Calculated properties

Calculations on cleavage fracture on (112̄2) planes in elemental ruthenium (Ru) in P6₃/mmc, no. 194 (cut between atomic planes 1.14 Å apart) with RPBE on rescaled r²SCAN geometries (remark: not checked against measurements) yield a relaxed work of separation W_sep in the 1×1 surface cell (both surfaces combined) of 5.83 J/m2, an ideal work of separation W_sep to create two unrelaxed surfaces of 6.10 J/m2 and an ideal cleavage strength (rigid separation, estimated at the opening where the r2SCAN stress peaks) of 38.9 GPa. Calculations on (100) cleavage through a layer of substitutional Al on Mo sites in molybdenum (Mo) in Im3̄m, no. 229 (2.52 Al per nm² or 1 per 4 primitive cells of the plane, neutral cell, cut between atomic planes 1.58 Å apart) with r2SCAN meta-GGA (remark: not checked against measurements; r2SCAN probably overstates the clean faces' magnetism) yield an energy per unit cross-sectional area to cleave into two relaxed surfaces of 6.31 J/m2. Calculations on cleavage fracture on (101̄0) planes in zinc monosulfide (ZnS) in P6₃mc, no. 186 (wurtzite structure, cut between atomic planes 2.20 Å apart, with Zn and S outermost on both sides) with PBEsol on rescaled r²SCAN geometries (remark: not checked against measurements) yield a relaxed work of separation W_sep in the 1×1 surface cell (both surfaces combined) of 0.955 J/m2, an ideal work of separation W_sep to create two unrelaxed surfaces of 1.713 J/m2 and an ideal cleavage strength (rigid separation, estimated at the opening where the r2SCAN stress peaks) of 13.2 GPa. Calculations on cleavage fracture on (100) planes in platinum monosilicide (PtSi) in Pnma, no. 62 (MnP-type structure, axes b < a < c, cut between atomic planes 0.81 Å apart, with Si outermost on both sides) with r2SCAN meta-GGA (remark: not checked against measurements; in r2SCAN the structure is unstable, or nearly so, even before it's strained) yield a relaxed work of separation W_sep in the 1×1 surface cell (both surfaces combined) of 3.18 J/m2, an ideal work of separation W_sep to create two unrelaxed surfaces of 3.62 J/m2 and an unrelaxed cleavage energy per broken bond of 0.61 eV. Calculations on cleavage fracture on (210) planes in zirconium(III) nitride (ZrN) in Fm3̄m, no. 225 (with a stepped cut in a cell of 4.59 × 10.25 Å) with r²SCAN+rVV10 on r²SCAN geometries (remark: not checked against measurements; r2SCAN probably overstates the clean faces' magnetism) yield a work of cleavage into two relaxed surfaces with the energetically most favourable structure found at the r2SCAN level of 4.85 J/m2. Calculations on cleavage fracture on (100) planes in dititanium nitride (Ti₂N) in P4₂/mnm, no. 136 (anti-rutile-type structure, cut between atomic planes 0.46 Å apart, with Ti outermost on both sides) with PBEsol on rescaled r²SCAN geometries (remark: not checked against measurements; may be of another magnetic state) yield a relaxed work of separation W_sep in the 1×1 surface cell (both surfaces combined) of 6.22 J/m2, an ideal work of separation W_sep to create two unrelaxed surfaces of 7.00 J/m2 and an ideal cleavage strength (rigid separation, estimated at the opening where the r2SCAN stress peaks) of 38.3 GPa. With r2SCAN meta-GGA, we obtain for cleavage on the (11-20) plane of Sc in P63/mmc (cut between atomic planes 1.67 Å apart) (remark: not checked against measurements; a lower, probably false magnetic state was set aside) a relaxed work of separation W_sep in the 1×1 surface cell (both surfaces combined) of 2.70 J/m2, an ideal work of separation W_sep to create two unrelaxed surfaces of 2.79 J/m2, a theoretical cohesive strength for rigid-block separation of 12.2 GPa, an opening displacement at peak traction of 0.9 Å and an unrelaxed cleavage energy per broken bond of 0.43 eV. Calculations on cleavage through a sheet of As on Fe sites in the (100) plane of Fe in Im-3m (3.22 As per nm² or 1 per 4 primitive cells of the plane, neutral cell, cut between atomic planes 1.39 Å apart) with RPBE on rescaled PBEsol geometries (remark: not checked against measurements) yield an energy per unit cross-sectional area to cleave into two relaxed surfaces of 3.62 J/m2. With HSE06 on r²SCAN geometries, we obtain for cleavage on the (101) plane of HfO2 in P21/c (baddeleyite structure, axes a < b < c, β = 100°, cut between atomic planes 1.10 Å apart, with O outermost on both sides) (remark: not checked against measurements) a relaxed work of separation W_sep in the 1×1 surface cell (both surfaces combined) of 3.40 J/m2. With r2SCAN meta-GGA, we obtain for cleavage fracture on (100) planes in nickel disilicide (NiSi₂) in Fm3̄m, no. 225 (fluorite-type structure, with a stepped cut in a cell of 5.38 × 5.38 Å) (remark: not checked against measurements) a work of cleavage into two relaxed surfaces with the energetically most favourable structure found at the r2SCAN level of 2.98 J/m2.